Calculated properties

With r2SCAN, we obtain for Mg3SSeTe (Imm2) a me* of 0.26 mₑ.
With r2SCAN+D3(BJ), we obtain for SO2 (Aea2, No. 41) (at 1 GPa) a calculated band gap of 2.7 eV.
Calculations on CdZn3O4 (P-4m2, No. 115) with MACE-MPA-0 (machine-learned potential) (remark: without LO-TO splitting) yield a highest phonon wavenumber at q = 0 (without LO–TO splitting) of 510 cm-1.
Calculations on PbBi2TiO6 (R3) with PBEsol (remark: without LO-TO splitting) yield a highest phonon wavenumber at q = 0 (without LO–TO splitting) of 605 cm-1.
With MS-B86bl, we obtain for Sr2SnF8 (C2/m, No. 12) a volume of 17 Å³ per atom.
Calculations on InGaTe2S (Cm, No. 8) with HSE06+D3(BJ) yield a hole conductivity effective mass (directional harmonic mean) of 0.357 mₑ, a Hill shear modulus of 17.93 GPa, a Young's modulus (Voigt–Reuss–Hill average) of 46.24 GPa, an ω_max(Γ) of the simulation cell of 335.6 cm-1, a mixing enthalpy with respect to Cmc21 InGaTe3 and Cmc21 InGaS3 of 59.85 meV/atom and a νH of 0.289.
With HSE12, we obtain for MgIn2ZrN4 (I-42m, No. 121) a minimum optical phonon frequency ω_min at the Γ point (imaginary modes negative) of 140.2 cm-1.
Calculations on MoPt2-type VNi2 (+3% uniaxial strain along [001], other dimensions held) with MEAM (force field) (remark: doubtful: it relaxed to a cell whose proportions differ from the given one's by over 8%) yield a minimum optical phonon frequency ω_min at the Γ point (imaginary modes negative) of 200.8 cm-1.
Calculations on NaLa2TaS6 (P21/c) with HSE06 yield a calculated band gap of 2.0 eV.
Calculations on ZrWN (Imma, No. 74) (on the lattice of TiWN) with LDA yield an electronic DOS in a window of about ±0.2 eV centered on the Fermi energy of 0.366 states/eV per atom.
Calculations on CdSiP2 chalcopyrite (-1.5% biaxial strain in the (001) plane) with PBEsol yield an E(ε) − E(0) of 3.296 meV/atom and an avg. in-plane stress (+ = tension) of -1.641 GPa.
Calculations on Hg5S2Se3 (Imm2) with PET-MAD-S 1.6 (machine-learned potential) yield a Hill shear modulus of 12.99 GPa, a Young's modulus (Voigt–Reuss–Hill average) of 35.80 GPa, a νH of 0.378, a longitudinal acoustic velocity (polycrystalline average) of 2.945 km/s, a shear sound speed (polycrystalline) of 1.302 km/s and a Debye characteristic temperature from elastic data of 143.7 K.
Calculations on FrLuS2 (P63/mmc, No. 194) with r2SCAN yield a minimum optical phonon frequency ω_min at the Γ point (imaginary modes negative) of 34.33 cm-1, an orientationally averaged electronic relative permittivity εr,∞ of 4.866, a long-wavelength refractive index n∞ averaged over polarisation directions of 2.206 and an optical birefringence (extraordinary minus ordinary) of -0.081.
With MS1, we obtain for RbLaTl2I6 (R3, No. 146) a volume of 52 Å³ per atom.
With HSE06, we obtain for Mg4ScAg (P4/mmm) an electronic DOS in a window of about ±0.2 eV centered on the Fermi energy of 0.461 states/eV per atom.
Calculations on K2TlTaSe4 (I-42m, No. 121) (-2.4% biaxial strain in the (001) plane) with PET-OMat-S (machine-learned potential) yield a volume of 32 Å³ per atom.
Calculations on YFI2 (P63/mmc) (+3% biaxial strain in the (11-20) plane) with HSE06+D3 (remark: without LO-TO splitting) yield a highest phonon wavenumber at q = 0 (without LO–TO splitting) of 298 cm-1.
Calculations on NiAs-type ScTe with HSE06 (remark: without LO-TO splitting) yield a highest phonon wavenumber at q = 0 (without LO–TO splitting) of 214 cm-1.
Calculations on Al4SbBi3 (P-43m, No. 215) with HSE06 yield a volume of 31 Å³ per atom.
With Stillinger-Weber (force field), we obtain for Hg5SSe3Te (Imm2, No. 44) a bulk modulus of 51 GPa.
With PET-MAD-S 1.6 (machine-learned potential), we obtain for TiNbPd4 (Cmmm) a volume of 16 Å³ per atom.
With rVV10, we obtain for Sc3AsS2Se4 (Cm, No. 8) (+2.25% uniaxial strain along [010]) (remark: without LO-TO splitting) a highest phonon wavenumber at q = 0 (without LO–TO splitting) of 301 cm-1.
Calculations on AgTaS3 (Cmcm, No. 63) with BEEF-vdW (remark: doubtful: it includes the strain energy of another functional's geometry) yield an E_form of -0.7 eV/atom.
Calculations on TaPd (P4/nmm, No. 129) with BLYP (remark: without LO-TO splitting) yield a highest phonon wavenumber at q = 0 (without LO–TO splitting) of 171 cm-1.
Calculations on Li2GaScO4 (P2/m, No. 10) with PBEsol yield a Debye characteristic temperature from elastic data of 646.8 K.
With HSE06, we obtain for CsAg2Cl2I (P21/m, No. 11) a Debye characteristic temperature from elastic data of 74.29 K.
With PBEsol, we obtain for LaZnSbN (R3m) a volume of 22 Å³ per atom.
With optB88-vdW, we obtain for Ti2VAg (P42/mmc, No. 131) an electronic DOS in a window of about ±0.2 eV centered on the Fermi energy of 0.991 states/eV per atom.
Measurements on CaSiN2 (orthorhombic, Pbca) find an optical gap of 4.16 eV (powder, diffuse reflection spectrum). With B3PW91, we obtain for CaSiN2 (I-42d, No. 122) a calculated smallest direct gap of 5.955 eV.
With PBEsol, we obtain for AgYPd2 (P4/mmm, No. 123) an E_form of -0.6 eV/atom.
With r2SCAN, we obtain for ScGe2 (Cmcm, No. 63) (-1% biaxial strain in the (001) plane) (remark: without LO-TO splitting) a highest phonon wavenumber at q = 0 (without LO–TO splitting) of 276 cm-1.
Calculations on Zn7S4Te3 (R3m, No. 160) with PBEsol yield an elastic constant C33 of 119.2 GPa, an elastic constant C44 of 23.97 GPa, a νH of 0.302, a longitudinal acoustic velocity (polycrystalline average) of 4.456 km/s, a shear sound speed (polycrystalline) of 2.375 km/s and a Debye characteristic temperature from elastic data of 278.6 K.